Task: estimate the r2SCAN+D3(BJ) result for Sn2Hf2S3Te4Se [Pm, #6].
Answer: ρ_calc 6.259 g/cm^3, average nearest-neighbour interatomic distance 2.660 Å, unit-cell edge length a 6.846 Å, lattice constant b 3.791 Å, unit cell dimension c 13.09 Å and β (conventional cell) 90.80 °

Task: estimate the DFT-PBE result for delta-TiN.
Answer: unit-cell edge length a 4.247 Å, ρ_calc 5.367 g/cm^3, average nearest-neighbour interatomic distance 2.123 Å and min. internuclear distance 2.123 Å
Measurements on it find a = 4.24 Å and a density of 5.43 g/cm³ (theoretical density).

Q: What does DFT-PBE give for delafossite CoPdO2 [R-3m, #166] (remark: doubtful)?
A: The D(E) averaged from about 0.2 eV below to about 0.2 eV above EF is 0.203 states/eV per atom.

Q: What does DFT-PBE give for a (001) slab of Ir (thickness ≈ 10 Å)?
A: The D(E) averaged from about 0.2 eV below to about 0.2 eV above EF is 1.010 states/eV per atom.